First-principles data

According to DD-PBE0 on HSE06 geometries, an O vacancy (VO) in bixbyite In2O3 in Ia-3, cubic (charge +1, spin 1/2, about C1 symmetry, nucleus: In with 5 O at 2.11 to 2.16 Å, 4.06 Å from the atom with the most spin) (remark: probably depends on the cell's size; the isotropic part lacks core polarization) has a ¹¹⁵In isotropic hyperfine constant of 676 MHz and an axial component of the ¹¹⁵In hyperfine tensor, (A∥ − a_iso)/2 of 13.8 MHz.
According to r²SCAN on HSE06 geometries, a W–vacancy defect pair (WIn–VGa) in monoclinic InGaZnO4 in P2/m, monoclinic (Ga and Zn ordered in rows, charge +2, spin 1, on the In site with 6 O at a mean 2.19 Å, about C1 symmetry, nucleus: In with 6 O at 2.11 to 2.29 Å, 4.99 Å from the atom with the most spin) (remark: the isotropic part lacks core polarization) has a ¹¹⁵In isotropic hyperfine constant of -6.61 MHz and an axial component of the ¹¹⁵In hyperfine tensor, (A∥ − a_iso)/2 of 0.10 MHz.